Simulation summary

lone Bi atom on a substrate-free h-BN monolayer having a divacancy (at the transition state for passing through) was studied in r2SCAN+rVV10, where its ΔE_def(sheet) equals 2.63 eV.
one Bi atom on free-standing monolayer 1H-MoSe2 with one Se vacancy in the upper face (at the transition state for passing through) was studied in r2SCAN+rVV10 (remark: the saddle is unconfirmed), where its ΔE_def(sheet) equals 6.26 eV.